Calculated properties

| formula | symmetry | case | method | result | lab value |
|---|---|---|---|---|---|
| Hf3Al3C5 | P63/mmc | - | r²SCAN | DOS near EF (about ±0.4 eV) 0.076 states/eV per atom | - |
| In7P5As2 | C2 | C2 ordered phase, 48% dissimilar pairs | SCAN | calculated minimum direct band gap 0.615 eV | - |
| MgCuP | Pnma | under +1.5% shear between [100] and [001] | r²SCAN | mean nearest-neighbor separation 2.455 angstrom; distance from phosphorus to the closest atom in its first coordination shell 2.385 angstrom; maximum first-shell bond length around phosphorus 2.761 angstrom | - |
| 15R-carborundum | R3m | (0001) in-plane biaxial strain of +0.5% | r²SCAN | a 3.094 angstrom; c-axis length 37.74 angstrom; calculated density 3.193 g/cm³; mean nearest-neighbor separation 1.890 angstrom; distance from carbon to the closest atom in its first coordination shell 1.889 angstrom; maximum first-shell bond length around carbon 1.895 angstrom | unstrained SiC (15R, R3m): a = 3.079 Å, density 3.21 g/cm³ |